Simulation summary

## SrCaNBr in R-3m
PET-OMAD-S+D3(BJ) (machine-learned potential) results
remark: without LO-TO splitting
top optical phonon: 493 cm⁻¹

## In2Ga2AlAs5 in R3m
PET-MAD-S 1.6 (machine-learned potential) results
lowest optical phonon at the zone centre (negative if imaginary): 35.43 cm⁻¹

## ZrTiSi in I4/mmm, #139
DFT-LDA results
density of states within about 0.2 eV of the Fermi level: 0.932 states/eV per atom

## ordered ZnSe₀.₈Te₀.₂ in R3m, #160
SevenNet-0 (machine-learned potential) results
bulk modulus: 54 GPa

## LaLu2Cu in P4mm
DFT-LDA results
bulk modulus: 55 GPa

## SrPb2Bi in P4/mmm
PET-OMat-S (machine-learned potential) results
lowest optical phonon at the zone centre (negative if imaginary): 28.01 cm⁻¹

## W₂Nb₄C₅Si in P3m1, #156
r2SCAN+SOC results
volume: 11.9 Å³ per atom

## Al4PtNi in Cmmm
DFT (PBEsol) results
bulk modulus: 132 GPa

## SrMg₂PtIn in I4mm, #107
DFT (PBEsol) results
remark: without LO-TO splitting
top optical phonon: 270 cm⁻¹

## B2S3 in Cmc21
r2SCANh results
calculated smallest direct gap: 3.075 eV

## In₂BiSbO₈ in Immm, #71
DFT (PBEsol) results
volume: 12.9 Å³ per atom

## Y3Ag in P4/mmm
DFT (r2SCAN) results
lattice constant a: 3.575 Å
lattice constant c: 9.027 Å
density: 5.391 g/cm³
mean distance to the nearest neighbour: 3.246 Å
mean distance from Ag to its 8 nearest neighbours: 3.137 Å